formula, functional, remark, bulk static εzz of the film material (z along the film normal), bulk high-frequency dielectric constant of the film material along the film normal
monoclinic Nb2O5(100)/hexagonal MoN(11-20) interface, r2SCAN+rVV10, this method missed its lab check, 39.3, 5.78